DFT results

* VMoF6 (R-3), (10-10) surface, 4.5 Å film: DFT-PBEsol electron affinity 5.4 eV
* CrPO5 (P4/n), nanosheet, number of layers: 1: DFT-HSE06 electron affinity 5.3 eV
* Cu3Si2 (R-3m), neutral Cu vacancy (next to 6 Cu and 6 Si), 35-atom cell: r²SCAN+D4 DOS within ~0.4 eV of E_F 0.286 states/eV per atom
* VRuCoGa (F-43m): DFT-PBEsol length of lattice vector a 5.832 Å
* Rh2Al5 (P63/mmc), Mo substituting for Rh (12-fold site), 1 in 8: DFT-r2SCAN substitution energy 2.7 eV
* HfZrIr3W (R3m): DFT-r2SCAN bulk modulus K 257 GPa
* Sn3ReSe8 (Cm): rev-vdW-DF2 density 6.471 g cm⁻³, average nearest-neighbor distance ⟨d_NN⟩ 2.613 Å, length of lattice vector a 12.01 Å, cell length b 3.704 Å, c lattice constant 13.57 Å, β angle of the conventional unit cell 93.71 degrees
* SrGaSb(100) (Pnma), d_slab = 12.1 Å: DFT-r2SCAN surface energy σ 0.8 J m-2
* RbBaHgBi(110) (F-43m), d_slab = 11.9 Å: HSE03 calculated E_g^dir 1.119 eV
* Mg2PdAu4Zn (P4/mmm): AM05 DOS within ~0.4 eV of E_F 0.297 states/eV per atom
* IrSn2(311) (Fm-3m), d_slab = 5.7 Å: DFT-r2SCAN vacuum work function 4.6 eV
* Mg3Y3CuZn2(10-10) (P-62m), d_slab = 12.8 Å: AM05 vacuum work function 2.4 eV
* rhombohedral Mn5Al8, vanadium dopant on an aluminum site (next to 9 Al and 3 Mn), on 1 of 16 sublattice sites: DFT-r2SCAN (remark: doubtful: the cells may be in different spin or electronic states, so their differences needn't come from the stated change) substitution energy -1.5 eV
* Ta2VMoC2 (P3m1), point defect W_V, on 1 of 4 sublattice sites: DFT-PBEsol substitution energy 0.4 eV
* WCr8 (I4/mmm): PET-OMat-S (machine-learned potential) lowest optical phonon frequency at Γ (imaginary shown as negative) 139.6 1/cm
* HfV8Mo3 (P3m1): DFT-r2SCAN calculated VBM–CBM gap 0.0 eV
* TiAuIn2 (P4/mmm): vdW-DF2 calculated VBM–CBM gap 0.0 eV
* Mg3CdZn2Te6 (Cm), point defect Cd_Mg^{0} (site 3 of 3), supercell size: 36 atoms, reference: pure elements: PET-MAD-S 1.6 (machine-learned potential) E_f 1.0 eV
* Cs4IrS3O (P1): DFT-r2SCAN (remark: not the ground state) magnetic moment 0.3 μB per atom
* Ni5GeSi (P4/mmm), Al substituting for Ge, 1 in 4: DFT-HSE06 substitution energy -0.5 eV
* Ca2Au8Sn (P-1), point defect V_Au^{0} (next to 4 Au and 2 Sn), 33 atoms/cell: DFT-HSE06 DOS within ~0.4 eV of E_F 0.277 states/eV per atom
* Ca5PdAg4(101) (P4/mmm), d_slab = 14.1 Å: DFT-HSE06 DOS within ~0.2 eV of E_F 0.449 states/eV per atom
* Ru2CoAl2 (I4/mmm), (001) surface, 7.0 Å film: DFT-r2SCAN surface energy σ 1.4 J m-2
* PdSnSe4 (C2/m), point defect N_Se (next to 2 Pd and 1 Sn), on 1 of 24 sublattice sites: DFT-r2SCAN cell spin magnetic moment 1 μ_B, largest atomic spin magnetic moment 0.745 μ_B